DFT results

compound  symmetry  functional  absorption coefficient at 589 nm from direct transitions [per μm]
FMnP  #2  r²SCAN shifted to the HSE06 gap  22
AsTeS2  P1  r²SCAN+rVV10 shifted to the HSE06 gap  15
Fe8O12Si  #11  r²SCAN+U shifted to the HSE06 gap  4.0
Br6TiV  #162  r²SCAN+U+rVV10 shifted to the HSE06 gap  5.3
Mo2NbO6  #102  r²SCAN+U shifted to the HSE06 gap  7.7
AuBr5Tl2  #12  r²SCAN+rVV10 shifted to the HSE06 gap  34
CsCuFe2Cl8  C2/m  r²SCAN+U+rVV10 shifted to the HSE06 gap  20
AgBrI  #2  r²SCAN+rVV10 shifted to the HSE06 gap  13